First-principles data

We ran HSEsol, with faces that a learned potential relaxed and DFT didn't on KLi₂Sr₄Si₂Cl₃ (R3̄m) and found that its formation energy of a 5 nm nanoparticle from MLIP-relaxed slabs (no DFT relaxation) is -1.145 eV/atom. We ran r2SCAN meta-GGA on the (101̄0) facet of MgPt₂Si (P6₃/mmc) and found that its surface energy per unit area is 1.48 J/m2. We ran DFT-LDA on RbTiO₂ (R3̄m) and found that its net spin moment is 0.00 μB per atom. We ran r2SCAN meta-GGA on YAl4N5 (R3m) and found that its shear modulus is 108 GPa and its Young's modulus E is 270 GPa.